We ran r²SCAN+rVV10 on cubic SrRu4Bi12 (space group #204) and found that its states at the Fermi level is 0.76 per eV per atom.

We ran r²SCAN on Rh2PtZn4 (space group I4/mmm) and found that its states at Fermi level with spin-orbit coupling is 0.17 per eV per atom and its cohesive energy with spin-orbit coupling is 3.56 eV/atom.

We ran r²SCAN on tetragonal Cu4AgAu3 (space group #139) and found that its absorption of a small sphere in water (400 to 700 nm) is 31 μm²/μm³ and its absorption of a small sphere in water (700 to 1350 nm) is 1.1 μm²/μm³.

We ran r²SCAN on hexagonal Sc3FeGa3Sn2 (space group #189) and found that its log moment slope with log volume is 2.86 and its hydrostatic bulk modulus is 79.8 GPa.